According to HSE06-D3//r2SCAN+rVV10, acetylacetone (enol) adsorbed on amorphous SiO2 with 4.1 Si-CH3 per nm² (coverage 0.69 per nm², reacted: C6H11O2 (with CH3 from the surface, on Si), 1 O-H bond opened and 1 C-C and 1 O-H bonds formed) (remark: not checked against measurements; one small patch, and a learned potential made the glass; other products may be lower) has a reactive adsorption energy from the gas (negative if exothermic) of -1.62 eV.